Simulation summary

ωB97M-V/SMD//B3LYP-D4 gives the first intermediate in the aqueous cleavage of the Ge-N bond of Ge(OH)3-NHGeH3 (a cluster model of germanium oxynitride) by H2O2 (keeping its O-O bond) (3 further explicit waters, etchant at 1 mol/L, associative path; at this point: adduct) a Ge-N Wiberg bond order (bond to the leaving group) of 0.47, an intrinsic atomic orbital charge on the central Ge of 1.69 e and an intrinsic atomic orbital charge on the leaving N of -0.86 e.